Simulation summary

Task: estimate the DFT-r2SCAN result for the (11-20) surface of Pr3Hg8 [R-3m] (remark: perhaps lowered by a distortion).
Answer: surface formation energy 0.80 J/m^2